compound & symmetry & functional & 3d-projected local density of states at the Fermi level per eV per manganese atom & 5d-projected local density of states at the Fermi level per eV per platinum atom & 5d-projected local density of states at the Fermi level per eV per gold atom \\
\hline
AuMn$_{3}$Pt$_{4}$ & Pmmm & r2SCAN & 0.089 & 0.23 & 0.11 \\